Computed values

F_O defect in melt-quenched amorphous InGaZnO4 (quench rate: 3 K/ps), charge +1, as a fluoride ion, with F bonded to Zn at 2.04 Å, Ga at 2.25 Å, In at 2.25 Å by DFT (r2SCAN) (remark: a learned potential made the glass) → highest harmonic frequency from a partial Hessian of the defect atoms only 366 cm⁻¹, Bader charge on that F atom -0.80 e